ordered Cd0.25Zn0.75Te [I-42m] by r2SCAN+rVV10 → formation energy from the elements -0.52 eV atom⁻¹
Al2 Ge1 Pt5 [Pbam] by r²SCAN → formation energy from the elements -0.70 eV atom⁻¹
Ca2 Cu2 Si1 [I4/mmm] by r²SCAN → formation energy from the elements -0.10 eV atom⁻¹
LiP3 [P3112] by r2SCAN+rVV10 → formation energy from the elements -0.27 eV atom⁻¹
In1 Rh12 Sb10 Se13 [P3] by r2SCAN+rVV10 → formation energy from the elements -0.61 eV atom⁻¹
Ac5 Ba1 Te8 [I-4] by r2SCAN+rVV10 → formation energy from the elements -1.94 eV atom⁻¹
Hf5O9F2 [P21] by r²SCAN → formation energy from the elements -3.78 eV atom⁻¹
CsBa6Ti3Ru2O18 [P-3m1] by r2SCAN+rVV10 → formation energy from the elements -2.77 eV atom⁻¹